First-principles data

According to r2SCAN, an In atom (with a share of the trapped electrons; neighbours O at 2.13, 2.15, 2.19, 2.22 and 2.46 Å; nearest metal Ga at 2.62 Å; 3.14 Å from the defect) at interstitial H (charge -1; as a hydroxyl; nearest metals Ga at 2.4 Å, Zn at 2.5 Å, In at 2.5 Å, Zn at 3.0 Å and In at 3.0 Å) in underdense amorphous InGaZnO4 of density 4.75 g/cm³ (remark: a learned potential made the glass; it may ionize in a larger cell; metals trap two of the electrons, and in HSE06 such forms are almost never as stable as charge +1) has a s-electron gain inside the atomic sphere vs. the same atom with no defect of 0.05.
According to r2SCAN, an In atom (with a share of the trapped electrons; neighbours O at 2.10, 2.19, 2.20 and 2.24 Å; nearest metal In at 2.99 Å; 2.86 Å from the defect) at interstitial H (charge -1; as a hydroxyl; nearest metals Ga at 2.3 Å, Zn at 2.5 Å, In at 2.7 Å, In at 2.8 Å and Zn at 2.8 Å) in In-Ga-Zn oxide (amorphous, 2:1:1 metal atomic ratio) (remark: a learned potential made the glass; it may ionize in a larger cell; metals trap two of the electrons, and in HSE06 such forms are almost never as stable as charge +1; includes a lasting rearrangement of the glass) has a s-electron gain inside the atomic sphere vs. the same atom with no defect of 0.12.